First-principles data

We ran AM05 on O at the N position (O_{N}) (next to 3 Mo and 3 Ti) in TiMo₂RuN₄ (P3̄m1) (site fraction 1/16) (remark: doubtful: the cells may differ in a second way, such as a distortion that only some of them made, so their differences needn't come from the stated change) and found that its D(E) averaged from about 0.4 eV below to about 0.4 eV above EF is 0.613 states/eV per atom.